{"formula": "SiC", "sg": "No. 186", "case": "C on Si's site at the C core of the basal 90° Shockley partial, 4H polytype, Burgers vector 1/3⟨1-100⟩, line along ⟨11-20⟩, glide plane (0001), core structure: glide set, with the single-period reconstruction, one defect per 12.3 Å of line", "xc": "dielectric-dependent r²SCAN hybrid on r²SCAN geometries", "remark": "the same calculation in r2SCAN missed its lab check in Si", "binding energy to the dislocation in charge state 0 (positive = attractive) [eV]": 1.05}
{"formula": "Si", "sg": "No. 227", "case": "Cr on Si's site at the 90° Shockley partial, Burgers vector 1/6⟨112⟩, line along ⟨110⟩, glide plane (111), core structure: glide set, with the double-period reconstruction, one defect per 15.4 Å of line", "xc": "r2SCAN", "remark": "this method missed its lab check", "segregation energy from the bulk (charge state 0) to the dislocation core (charge state -1), Fermi level at mid-gap, sign chosen so that positive means attraction [eV]": 0.74, "binding energy to the dislocation in charge state 0 (positive = attractive) [eV]": 0.57, "binding energy to the dislocation in charge state -1 (positive = attractive) [eV]": 1.13}